p(2×2) asymmetric-dimer reconstruction of clean Si(100), C atom (in C5H7O; bonded to 3 H and C; one of 2 alike) of reacted acetylacetone (enol) (split into C5H7O (on Si) and OH (on Si)), θ = 0.85 nm⁻² / HSE06 ΔSCF on r²SCAN+rVV10 geometries (remark: other products may be lower; less sure, as electrons probably drifted into a level that the hole pulls down) / C 1s core ionization energy (relative to the vacuum level of the surface with no adsorbate, calibrated using one experimental peak) 290.30 eV
bare, unpassivated NiSi(010) (space group No. 62, Pnma setting, b shortest), C atom (in C3NiO3; bonded to O and Ni; one of 2 alike) of reacted Ni(CO)4 (split into C3NiO3 (on Ni and Si) and CO (on Ni)), θ = 0.89 nm⁻² / r²SCAN ΔSCF on r²SCAN+rVV10 geometries (remark: its lab check passed, but had no case like this; the thin slab distorts; the surface is metastable, as it has a lower form; other products may be lower) / C 1s core-level binding energy relative to EF (calibrated against one experimental peak) 286.24 eV
α-cristobalite SiO2(101) with 4.9 Q³ silanols/nm², C atom (in C6H17HfN2Se; bonded to 3 H and C; one of 2 alike) of the adsorbed product of the step O-Hf(NEtMe)3* + H2Se → O-Hf(NEtMe)2(SeH)* + HNEtMe (earlier: Hf(NEtMe)4 binds at O-H and loses NEtMe as HNEtMe), θ = 0.61 nm⁻² / HSE06 ΔSCF on r²SCAN+rVV10 geometries (remark: its lab check passed, but had no case like this; the product may have lower forms) / C 1s core ionization energy (relative to the vacuum level of the surface with no adsorbate, calibrated using one experimental peak) 289.69 eV
clean Ir(111), C atom (bonded to 3 F, and to Ir of the surface) of intact adsorbed CF3, θ = 0.98 nm⁻² / r²SCAN ΔSCF on r²SCAN+rVV10 geometries (remark: its lab check passed, but had no case like this) / C 1s core-level binding energy relative to EF (calibrated against one experimental peak) 289.28 eV
adsorbate-free CoSi2(111) cut to expose an intact Si-Co-Si sandwich layer, C atom (bonded to H, O and 2 C) of intact adsorbed iPrOH, θ = 0.91 nm⁻² / PBEsol ΔSCF on r²SCAN+rVV10 geometries (remark: its lab check passed, but had no case like this) / C 1s core-level binding energy relative to EF (calibrated against one experimental peak) 286.82 eV
TiO2(001) (anatase, hydroxylated, terminal OH at 4.7 nm⁻²), C atom (in C4H12N, which has no bond to the surface; bonded to 3 H and C) of reacted BuNH2 (turned into C4H12N (with H from the slab, with no bond to the surface)), θ = 0.78 nm⁻² / HSE06 ΔSCF on r²SCAN+rVV10 geometries (remark: the real surface's full reconstruction is left out; other products may be lower) / C 1s core ionization energy (relative to the vacuum level of the surface with no adsorbate, calibrated using one experimental peak) 290.41 eV
amorphous Al2O3 bearing 7.2 OH groups per square nanometer, C atom (in C2F3O2; bonded to 2 O and C) of reacted CF3COOH (split into C2F3O2 (on Al) and H (on O)), θ = 0.90 nm⁻² / r²SCAN ΔSCF on r²SCAN+rVV10 geometries (remark: its lab check passed, but had no case like this; one small patch, and a learned potential made the glass; the surface is metastable, as it has a lower form; other products may be lower; less sure, as electrons probably drifted into a level that the hole pulls down) / C 1s core ionization energy (relative to the vacuum level of the surface with no adsorbate, calibrated using one experimental peak) 294.60 eV
bare Rh(111), C atom (in C4H4S; bonded to H, C and S, and to Rh of the surface) of reacted thiophene (rearranged), coverage 1.01 per nm² / r²SCAN ΔSCF on r²SCAN+rVV10 geometries (remark: its lab check passed, but had no case like this; other products may be lower) / C 1s core-level binding energy relative to EF (calibrated against one experimental peak) 284.09 eV
clean (-111)-oriented monoclinic ZrO2 surface, C atom (in C5HF6O2; bonded to 3 F and C; one of 2 alike) of reacted hexafluoroacetylacetone (enol) (split into C5HF6O2 (on Zr) and H (on O)), θ = 0.75 nm⁻² / HSE06 ΔSCF on r²SCAN+rVV10 geometries (remark: its lab check passed, but had no case like this; other products may be lower) / C 1s core ionization energy (relative to the vacuum level of the surface with no adsorbate, calibrated using one experimental peak) 298.04 eV
clean Mo(110), C atom (bonded to 3 H and Si; one of 3 alike) of intact adsorbed SiMe3(OMe), θ = 0.89 nm⁻² / r²SCAN ΔSCF on r²SCAN+rVV10 geometries (remark: its lab check passed, but had no case like this; the hole is probably overscreened in this small cell; a charge-transfer final state, so the main line may lie higher) / C 1s core-level binding energy relative to EF (calibrated against one experimental peak) 285.42 eV
clean Co(0001), C atom (in C2H5; bonded to 3 H and C) of reacted GaEt3 (split into C4H10Ga (on Co) and C2H5 (on Co)), θ = 1.19 nm⁻² / PBEsol ΔSCF on r²SCAN+rVV10 geometries (remark: its lab check passed, but had no case like this; other products may be lower) / C 1s core-level binding energy relative to EF (calibrated against one experimental peak) 284.38 eV
clean W(110), C atom (in C2H6Al; bonded to 3 H and Al) of reacted AlMe2Cl (split into C2H6Al (on W) and Cl (on W)), θ = 0.88 nm⁻² / RPBE ΔSCF on r²SCAN+rVV10 geometries (remark: its lab check passed, but had no case like this; other products may be lower) / C 1s core-level binding energy relative to EF (calibrated against one experimental peak) 283.32 eV
gaseous triethoxyborane (B(OEt)3), C atom (bonded to 2 H, O and C; one of 3 alike), isolated gas-phase molecule / r²SCAN ΔSCF on r²SCAN+rVV10 geometries / binding energy Eb of the carbon 1s level with respect to the vacuum level on a scale anchored to one measured peak 292.01 eV / shift in C 1s core ionisation energy relative to carbon attached to 4 H in CH4 gas 1.17 eV / initial-state term of ΔEB(C 1s) relative to C attached to 4 H in CH4 gas 1.82 eV / electronic relaxation part of the carbon 1s XPS shift, referenced to C attached to 4 H in CH4 vapour -0.65 eV
gaseous triphenylbismuth (BiPh3), C atom (bonded to H and 2 C; the 3rd highest in binding energy of 3 such; one of 6 alike), isolated molecule / PBEsol ΔSCF on r²SCAN+rVV10 geometries (remark: its lab check passed, but lacked some of these elements) / binding energy Eb of the carbon 1s level with respect to the vacuum level on a scale anchored to one measured peak 289.80 eV / shift in C 1s core ionisation energy relative to carbon attached to 4 H in CH4 gas -1.04 eV
hydroxylated monoclinic HfO2(-111), with 2.3 terminal OH and 2.3 bridging OH per nm², C atom (bonded to H, 2 C and Mg, and to Hf of the surface) of intact adsorbed MgCp2, coverage 0.76 per nm² / PBEsol ΔSCF on r²SCAN+rVV10 geometries (remark: its lab check passed, but had no case like this; partly dissociated, with a bond stretched by over 18%) / C 1s core ionization energy (relative to the vacuum level of the surface with no adsorbate, calibrated using one experimental peak) 288.57 eV
SiO2 on the polar faces of 4H-SiC (model 2), mean line of the regular C atoms inside the 4H-SiC in a stack / r²SCAN ΔSCF on HSE06 geometries (remark: one small model of the interface) / binding energy of the carbon 1s core level from the top of the 4H-SiC valence band, calibrated using one experimental line 281.81 eV